Task: estimate the PBEsol on rescaled r2SCAN geometries result for a self-supporting film (orientation (111), thickness 1.23 nm) of CoSi2 (space group Fm-3m) (12 atomic planes, both surfaces ending in Si 0.77 Å above the adjacent Co plane as cut, ordered F overlayer adsorbed on the upper surface at a coverage of 8.2 atoms nm⁻²) (remark: not checked against measurements).
Answer: adsorption energy per F atom relative to ½ F2 (negative = bound, no ZPE) -3.89 eV

Q: What does PBEsol on rescaled r2SCAN geometries give for a self-supporting film (orientation (10-10), thickness 1.12 nm) of MoP (space group P-6m2) (non-symmetric slab, 8 layers of atoms, phosphorus-terminated upper face decorated with ordered fluorine adatoms at an areal density of 9.7 nm⁻²) (remark: not checked against measurements)?
A: The adsorption energy per F atom relative to ½ F2 (negative = bound, no ZPE) is -3.27 eV.

Q: What does r2SCAN give for a self-supporting film (orientation (100), thickness 0.72 nm) of Cu (space group Fm-3m) (slab of 4 atomic layers, ordered F adlayer (7.8 atoms/nm²) on the top surface) (remark: not checked against measurements)?
A: The adsorption energy per F atom relative to ½ F2 (negative = bound, no ZPE) is -3.25 eV.

Task: estimate the RPBE on rescaled r2SCAN geometries result for a self-supporting film (orientation (100), thickness 0.72 nm) of NiAl (space group Pm-3m) (5 atomic planes, Al termination on each side, ordered F adsorption on the top surface at 6.1 atoms nm⁻²) (remark: not checked against measurements).
Answer: adsorption energy per F atom relative to ½ F2 (negative = bound, no ZPE) -4.56 eV

Task: estimate the r2SCAN result for a self-supporting film (orientation (111), thickness 0.78 nm) of RuAl (space group Pm-3m) (9 atomic planes, Al termination on each side, ordered F adsorption on the top surface at 6.5 atoms nm⁻²) (remark: not checked against measurements).
Answer: adsorption energy per F atom relative to ½ F2 (negative = bound, no ZPE) -4.31 eV

Q: What does r2SCAN give for a self-supporting film (orientation (111), thickness 1.15 nm) of Al (space group Fm-3m) (slab of 5 atomic layers, ordered F adlayer (7.3 atoms/nm²) on the top surface) (remark: not checked against measurements)?
A: The adsorption energy per F atom relative to ½ F2 (negative = bound, no ZPE) is -4.23 eV.